Computed values

Compound & Space group & Case & Functional & Remark & Electron affinity (EA) [eV] \\
\hline
HfTe & P-6m2 & (11-20) surface, 7.4 Å film & HSE06 & - & 3.53 \\
MgCd3SSe3 & Cm & (0 1 0) surface, slab thickness = 4.2 Å & TASK & - & 2.53 \\
AgAt & F-43m & (1 1 0) surface, slab thickness = 9.4 Å & PBEsol & - & 3.99 \\
CeSbTe & - & (001) film, about 9 Å thick, with S for the outermost Te & HSE06 & doubtful & 4.56 \\
CdZn2S3 & P31m & (10-10) surface, 11.7 Å film & BLYP+D3 & - & 3.29 \\
Rb2ZrCl2I4 & C2/m & (0 0 1) surface, slab thickness = 19.2 Å & r2SCAN & - & 3.53 \\
PdAs2O6 & P-31m & (11-20) surface, slab thickness = 9.8 Å & PBEsol & - & 6.39 \\
Ra2CaSeO6 & Fm-3m & (1 1 0) surface, slab thickness = 8.8 Å & PBEsol & - & 3.46 \\
AlNbCN & P3m1 & (11-20) surface, slab thickness = 6.4 Å & LDA & - & 3.81 \\
Si2Te2I & P-1 & sheet, 4 layers & PBEsol+D3(BJ) & - & 3.12 \\
TlO4Br & Pnma & (0 0 1) surface, slab thickness = 7.6 Å & MS0 & - & 3.89 \\
InAlS2 & Ima2 & (010) surface, 13.5 Å film & PBEsol & - & 3.92 \\